Task: estimate the LDA result for a neutral Ta-on-Nb antisite in NbTa2W3 in Cmmm, No. 65 (36-atom cell).
Answer: average DOS within approximately ±0.4 eV of the Fermi level 0.713 states/eV per atom

Task: estimate the optB88-vdW result for Pt7Sc in Fm-3m, No. 225.
Answer: average DOS within approximately ±0.4 eV of the Fermi level 0.956 states/eV per atom

Task: estimate the r2SCAN+rVV10 result for a neutral N vacancy defect (site 2 of 3) in N6TiZr5 in P-3m1, No. 164 (36-atom cell).
Answer: average DOS within approximately ±0.4 eV of the Fermi level 0.355 states/eV per atom

Task: estimate the r²SCAN result for a neutral Nb-on-Hf antisite in Hf2N4NbZr in P4/mmm, No. 123 (32-atom cell).
Answer: average DOS within approximately ±0.4 eV of the Fermi level 0.366 states/eV per atom

Q: What does HISS give for Mg at the Zn position (8-fold site) in Ru9Sb8Zn7 in Fm-3m, No. 225 (1 in 7)?
A: The average DOS within approximately ±0.4 eV of the Fermi level is 0.456 states/eV per atom.

Q: What does r²SCAN give for As substituting for Si (site 2 of 3) in VNi2Si3 in R3m (1 in 12)?
A: The average DOS within approximately ±0.4 eV of the Fermi level is 0.499 states/eV per atom.

Q: What does HSE give for La6Pd9Au3Si2Sb10 in P2 (far pair)?
A: The average DOS within approximately ±0.4 eV of the Fermi level is 0.276 states/eV per atom.

Q: What does GGA-PBEsol give for Au2BaGa2 in P4/nmm, No. 129?
A: The average DOS within approximately ±0.4 eV of the Fermi level is 0.545 states/eV per atom.

Q: What does r²SCAN give for a neutral P vacancy defect in CaPPt in P-3m1, No. 164 (54-atom cell)?
A: The average DOS within approximately ±0.4 eV of the Fermi level is 0.494 states/eV per atom.

Q: What does HSE give for Sc8C3Se4O in R-3m?
A: The average DOS within approximately ±0.4 eV of the Fermi level is 0.242 states/eV per atom.

Task: estimate the optB88-vdW result for Se2TaTe2W in P3m1, No. 156.
Answer: average DOS within approximately ±0.4 eV of the Fermi level 0.410 states/eV per atom

Q: What does HISS give for Au3Cu2Ge in P4/mmm, No. 123?
A: The average DOS within approximately ±0.4 eV of the Fermi level is 0.266 states/eV per atom.

Q: What does r²SCAN give for Al2CoCuRh2Ti2 in P-4m2, No. 115?
A: The average DOS within approximately ±0.4 eV of the Fermi level is 0.494 states/eV per atom, the DOS spin polarization near E_F is 32.76 % and the maximum local spin moment is 1.417 μB.

Task: estimate the HSE result for Sb at the Ge position (next to 2 Ge and 2 Sn) in ordered Sn0.375Ge0.625 in P-4m2, No. 115 (1 in 20).
Answer: average DOS within approximately ±0.4 eV of the Fermi level 0.122 states/eV per atom

Task: estimate the r2SCAN+SOC result for the neutral C interstitial in IrNb4Pd3Si4 in Pm, No. 6 (24-atom cell).
Answer: average DOS within approximately ±0.4 eV of the Fermi level 0.487 states/eV per atom

Task: estimate the vdW-DF result for a neutral Zr-on-Nb antisite in ordered Hf0.5Zr0.5NbS4 in C2/m, No. 12 (24-atom cell).
Answer: average DOS within approximately ±0.4 eV of the Fermi level 0.353 states/eV per atom

Task: estimate the r²SCAN result for a neutral Ge vacancy defect (6-fold site) in Ge4NiPt2 in R-3m, No. 166 (28-atom cell).
Answer: average DOS within approximately ±0.4 eV of the Fermi level 0.366 states/eV per atom

Task: estimate the GGA-PBEsol result for Al4Ru5W in P4/mmm, No. 123.
Answer: average DOS within approximately ±0.4 eV of the Fermi level 0.667 states/eV per atom

Q: What does r²SCAN give for a neutral Mg vacancy defect (10-fold site) in Ba2Mg17 in R-3m, No. 166 (38-atom cell)?
A: The average DOS within approximately ±0.4 eV of the Fermi level is 0.513 states/eV per atom.

Q: What does mBEEF give for a neutral Cu interstitial in WP2 in C2/m (36-atom cell) (remark: doubtful: the average over energy may be far from the value at the Fermi level itself, and can even change the other way)?
A: The average DOS within approximately ±0.4 eV of the Fermi level is 0.274 states/eV per atom.

Task: estimate the r²SCAN result for Ti at the Ta position in NiPt2Ta in Pmmn, No. 59 (1 in 8).
Answer: average DOS within approximately ±0.4 eV of the Fermi level 0.546 states/eV per atom

Task: estimate the HSE result for SSc2Si in Cmcm, No. 63.
Answer: average DOS within approximately ±0.4 eV of the Fermi level 0.389 states/eV per atom

Task: estimate the GGA-PBEsol result for S at the Sb position (site 3 of 3) in BGaPSb in Cm, No. 8 (1 in 6).
Answer: average DOS within approximately ±0.4 eV of the Fermi level 0.180 states/eV per atom

Q: What does r²SCAN give for MoIr2Co in Amm2?
A: The average DOS within approximately ±0.4 eV of the Fermi level is 0.587 states/eV per atom, the DOS spin polarization near E_F is 11.85 % and the maximum local spin moment is 1.571 μB.

Q: What does LDA give for As4Ca3Pd2 in C2/m, No. 12 (remark: doubtful)?
A: The average DOS within approximately ±0.4 eV of the Fermi level is 0.349 states/eV per atom.

Q: What does HSE give for a neutral O vacancy (site 3 of 4) in La4RhO7 in C2/m (36-atom cell)?
A: The average DOS within approximately ±0.4 eV of the Fermi level is 0.079 states/eV per atom.

Q: What does HSE give for P2Ti2W in P4/mbm, No. 127?
A: The average DOS within approximately ±0.4 eV of the Fermi level is 0.415 states/eV per atom, the shear modulus (VRH average) is 119.2 GPa, the modulus of elasticity (Hill average) is 298.8 GPa, the single-crystal elastic constant C11 is 360.8 GPa, the single-crystal elastic constant C12 is 108.8 GPa and the single-crystal elastic constant C13 is 141.2 GPa.

Q: What does LDA give for Zn at the Si position in Cu3Si (tricopper silicide) in C2/m, No. 12 (1 in 8)?
A: The average DOS within approximately ±0.4 eV of the Fermi level is 0.295 states/eV per atom.

Task: estimate the BEEF-vdW result for a neutral W-on-Ti antisite (14-fold site) in Ti3W in Cmcm, No. 63 (32-atom cell).
Answer: average DOS within approximately ±0.4 eV of the Fermi level 1.520 states/eV per atom

Q: What does rMS-RPBEl give for a neutral Ir vacancy (site 1 of 2) in ZrTaIr6 in P4/mmm (32-atom cell)?
A: The average DOS within approximately ±0.4 eV of the Fermi level is 0.648 states/eV per atom.

Q: What does HSE give for Zn at the Co position in Co4IrZr in F-43m, No. 216 (1 in 16)?
A: The average DOS within approximately ±0.4 eV of the Fermi level is 0.409 states/eV per atom, the DOS spin polarization near E_F is -18.68 %, the total magnetic moment per cell is 31.47 μB and the maximum local spin moment is 2.160 μB.

Task: estimate the HSE06+D3(BJ) result for a neutral S vacancy (site 3 of 4) in VMo2TaS8 in Imm2 (24-atom cell).
Answer: average DOS within approximately ±0.4 eV of the Fermi level 0.109 states/eV per atom, DOS spin polarization near E_F -59.53 %, total magnetic moment per cell 3.949 μB and maximum local spin moment 1.434 μB